Calculated properties

According to r2SCAN, TiNbAlC (space group P-3m1) (-4.5% uniaxial strain along [0001]) has an average strain perpendicular to the loading direction of 1.208 %.
According to PBEsol, t-hafnium oxide (-2.4% uniaxial strain along [001]) has an average strain perpendicular to the loading direction of 0.283 %.
According to LDA, TaWCrC (space group P-3m1) (-2.4% uniaxial strain along [0001]) has an average strain perpendicular to the loading direction of 0.630 %.
According to PBEsol, VSi5C6 (space group P-4m2) (+1.5% uniaxial strain along [001]) has an average strain perpendicular to the loading direction of -0.419 %.
At the PBE level, cupric oxide (CuO) (space group P42/mmc) (-1.5% uniaxial strain along [001]) shows an average strain perpendicular to the loading direction of 0.655 %.
According to r2SCAN+D3(BJ), NbWSe3Te (space group P3m1) (+1% uniaxial strain along [1-100]) has an average strain perpendicular to the loading direction of -0.198 %.
According to PBEsol, Fe2SbTe (space group P-6m2) (-0.8% uniaxial strain along [0001]) has an average strain perpendicular to the loading direction of 0.251 %.
At the PBE level, ordered Hf0.6Zr0.4N (space group R-3m) (-3% uniaxial strain along [010]) shows an average strain perpendicular to the loading direction of 0.836 %.
At the PBE level, Li2HfWO6 (space group R3) (-4.5% uniaxial strain along [0001]) shows an average strain perpendicular to the loading direction of 1.442 %.
At the PBEsol level, proustite (silver thioarsenite) (-1.5% uniaxial strain along [0001]) shows an average strain perpendicular to the loading direction of 0.512 %.
According to PBE, wurtzite boron phosphide (space group P63mc) (+1.5% uniaxial strain along [11-20]) has an average strain perpendicular to the loading direction of -0.135 %.
At the PBEsol level, Ge3C (space group P3m1) (-2.4% uniaxial strain along [11-20]) shows an average strain perpendicular to the loading direction of 0.611 %.
At the PBE level, LaNiLi (space group P-62m) (-2.4% uniaxial strain along [0001]) shows an average strain perpendicular to the loading direction of 0.985 %.
According to r2SCAN, ordered Hf0.5Zr0.5O2 (space group I41/a) (+1% uniaxial strain along [001]) has an average strain perpendicular to the loading direction of -0.102 %.
At the PBEsol level, InGaO3 (space group R3c) (+1.5% uniaxial strain along [0001]) shows an average strain perpendicular to the loading direction of -0.318 %.
According to PBE, ordered AlP0.75Sb0.25 (space group R3m) (-2% uniaxial strain along [0001]) has an average strain perpendicular to the loading direction of 0.425 %.
According to r2SCAN, LuAu3Al7 (space group R-3c) (-0.5% uniaxial strain along [11-20]) has an average strain perpendicular to the loading direction of 0.138 %.
At the PBE level, Zn7S2Se5 (space group R3m) (+2.25% uniaxial strain along [0001]) shows an average strain perpendicular to the loading direction of -0.510 %.
According to PBEsol, Pt3In5Al (space group P3m1) (-0.5% uniaxial strain along [0001]) has an average strain perpendicular to the loading direction of 0.174 %.
According to rVV10, ScVBr6 (space group P-31m) (+2% uniaxial strain along [1-100]) has an average strain perpendicular to the loading direction of -0.332 %.
At the PBEsol level, B2NP (space group P3m1) (+0.5% uniaxial strain along [1-100]) shows an average strain perpendicular to the loading direction of -0.068 %.
At the PBEsol level, TaWMo2C4 (space group P-6m2) (-3% uniaxial strain along [1-100]) shows an average strain perpendicular to the loading direction of 1.213 %.
According to PBE, YGaN2 (space group P-4m2) (-1.5% uniaxial strain along [001]) has an average strain perpendicular to the loading direction of 0.605 %.
According to r2SCAN, SnGe6C (space group P3m1) (+3% uniaxial strain along [0001]) has an average strain perpendicular to the loading direction of -0.368 %.